Task: estimate the r2SCAN+rVV10 result for a single Au adatom on Cu(100) under 3% of biaxial compression.
Answer: ΔE for adatom–surface atom exchange 0.337 eV

Q: What does r2SCAN+rVV10 give for a single W adatom on Mo-substituted Ta(110) (Mo in 1/4 of the top layer) (remark: the added element's arrangement is assumed)?
A: The ΔE for adatom–surface atom exchange is -0.496 eV.

Q: What does r2SCAN+rVV10 give for Bi/Al(110) (single adatom)?
A: The ΔE for adatom–surface atom exchange is 0.704 eV.

Task: estimate the PBEsol result for Zr/W(211) (single adatom).
Answer: ΔE for adatom–surface atom exchange 0.356 eV